* diffusion of the Si self-interstitial along the coincidence interface of tetragonal MoSi2(110) with Ti-terminated TiN(111), coincidence-site match of 4:9 surface cells, θ = 0.1°, TiN strain 0.9%, 0.6%: r2SCAN (remark: this method missed its lab check; an idealized interface) energy change on moving the defect from bulk MoSi2 to the boundary (negative if energetically favourable) -1.71 eV
* Si(100)-(2×1):Cl with one Cl per dimer atom, etch step Cl(g) → Cl (on the site's own Si and its neighbour Si), with the surface's Si-Si (the named bond) parted (the first reaction of Cl• near the Si-Si dimer bond of (*Si)2(*SiCl)SiCl; doped with As; As in place of a subsurface Si, two bonds from the site), simulation box with 1.18 nm² in-plane area: HSE06-D3(BJ)//r2SCAN+rVV10 (remark: a state is metallic, and so sensitive to the k-mesh; its electronic state is in doubt; its k-points omit Γ, so the gap may be too wide) computed thin-slab bandgap (before the etch step, surface states included) 0.00 eV
* amorphous InGaZnO_x (In/Ga/Zn molar ratio 3/1/1), Zn atom (bonded to 4 O; 2.73 Å from the defect) at an O vacancy with one H 2.1 Å away (charge -1; as H on metal; the missing O was bonded to 1 In and 3 Zn; the metals nearest to the vacant site are Zn at 1.6 Å, Zn at 1.9 Å, In at 2.0 Å, Zn at 2.7 Å and Zn at 3.3 Å): r2SCAN (remark: not checked against measurements; a learned potential made the glass; it may ionize in a larger cell; metals trap two of the electrons, and in HSE06 such forms are almost never as stable as charge +1; without the cell's charged background, about 0.2 eV higher per unit of positive charge; with the core hole its sign may differ) Zn 1s BE shift (initial state only) vs. mean Zn BE of the defect-free film 0.25 eV, initial-state chemical shift of the Zn 1s XPS binding energy from the same atom's defect-free value 0.11 eV
* intermediate of water-mediated Si-O bond cleavage in Si(OSiH3)(OH)2-OSiH3 (SiO2 cluster model) in aqueous solution, no further explicit waters, etchant at 1 mol/L, associative path; at this point: adduct: ωB97M-V/SMD//B3LYP-D4 Wiberg bond order between the central Si and the leaving O 0.59, central Si atomic charge (IAO) 1.89 e, IAO partial charge of the leaving oxygen atom -1.04 e
* bare InP(110), C atom (in C6H18N3Ti; bonded to 3 H and N; one of 6 alike) of the adsorbed product of the step Ti(NMe2)4 → Ti(NMe2)3* + NMe2*, coverage 0.68 per nm²: PBEsol ΔSCF on r2SCAN+rVV10 geometries (remark: its lab check passed, but had no case like this; the product may have lower forms) C 1s core-level binding energy (CLBE, from the surface's pre-adsorption vacuum level, aligned to one measured peak) 290.64 eV
* amorphous Ga-Zn oxide (Ga:Zn = 1:2), O atom (neighbours Zn at 1.85 Å (which has 3 O), Zn at 1.94 Å (4 O), Zn at 1.99 Å (5 O), Zn at 2.48 Å (5 O)), defect-free, quenched sample 4, 1 eV broadening, energy scale calibrated to ZnO's measured peak: LAK with a full core hole on r2SCAN geometries (remark: such values missed their lab check; a learned potential made the glass) rising-edge energy at 0.25 Mb in the O K-edge absorption spectrum 531.37 eV, normalized first moment of the O K-edge XAS spectrum over 528–548 eV 538.54 eV, O K-edge XAS peak position (1st of 4 peaks) 533.3 eV, O K-edge absorption peak energy (2nd of 4 peaks) 534.8 eV, photon energy at the 3rd of 4 O K-edge absorption maxima 539.5 eV, photon energy of the 4th of 4 absorption maxima at the oxygen K edge 542.1 eV
* clean iridium (111) surface, ordered monolayer of the thiol C12H23F3S (R-SH → RS* + ½ H2, R = 12,12,12-trifluorododecyl), 4.49 × 10¹⁴ molecules/cm², 2 per cell: r2SCAN+rVV10 on rev-vdW-DF2 geometries (remark: not checked against measurements; a thicker slab probably binds a little more strongly) ΔE_rxn per molecule (vs uncoated surface + gas, negative if favourable) -2.91 eV
* the reaction TiBr4* → TiBr3* + Br* on Al-terminated γ-TiAl(110) precovered with 3.7 CH3CH(CH2)CH3 per nm², 1.37 nm² cell: RPBE//rev-vdW-DF2 (remark: the surface itself rearranges; the layer rearranges into a higher form than its reference, and a lower one may exist; may include a further rebuilding of the surface; getting through the layer probably has a higher barrier; no saddle, as the path falls straight to the products) maximum energy along the proposed reaction path, relative to the gas-phase reactant 2.14 eV